DFT results

r2SCAN run on PdNi3Fe4B8 (space group Cm, monoclinic) finished: energy relative to the composition-weighted average of FeNiB2 and FePdB2 in their Pmn21 forms = 23.17 meV atom⁻¹